Computed values

HSE06 gives the indium vacancy after addition of 3 H in the near-interface region of Al₂O₃ (amorphous) on In₂O₃(001) (bixbyite) (in bixbyite In₂O₃, 3.7 Å from interface 1) (remark: one site in one model; shallow levels aren't counted) a stable charge with the Fermi level at the VBM of bixbyite In2O3 of 1 e and a stable charge with the Fermi level at the CBM of bixbyite In2O3 of 0.00 e.